First-principles data

formula; space group; method; electron mass within layers [m_e]; electron density of states mass [m_e]; effective density of conduction states at 300 K [per cm³]; distance to the next conduction band [eV]; hole mass [m_e]; hole mass within layers [m_e]
Al2SeS2; C2/m; r2SCAN+rVV10; 0.61; 0.99; 2.5e+19; 0.33; 0.69; 0.46